Computed values

Crystal & Space group & Case & Method & Theoretical E_gap [eV] \\
\hline
NbSi & Cmcm & - & HSE06 & 0.00 \\
Ba2TiCuN & P4/mmm & - & HSE06 & 0.00 \\
In2Al4N3As3 & P3m1 & fixed In2Al4N3P3 cell & PBEsol & 0.00 \\
Ba3NiO4 & R-3c & - & HSEsol & 3.37 \\
ordered Si0.25Ge0.75N & Pm & - & LDA & 1.13 \\
Pt2AgSn & Fm-3m & - & HSE06 & 0.00 \\
Rb2NbO3F & I4mm & - & HSE06 & 2.98 \\
NaBiSSe & R3m & - & HSE06 & 1.95 \\